Computed values

TASK gives a Ge vacancy near the interface of SiO2 on relaxed Si0.25Ge0.75(001) (3.3 Å into the Si0.25Ge0.75 from interface 2, at a site bonded to 3 Ge + 1 Si) (remark: one site in one model; a nearby site is lower; a lower state of another sort isn't counted; the same calculation in HSE06 missed its lab check) a transition level above valence band of Si0.25Ge0.75 (0/-1) of 0.01 eV and a transition level above valence band of Si0.25Ge0.75 (-1/-2) of 0.63 eV.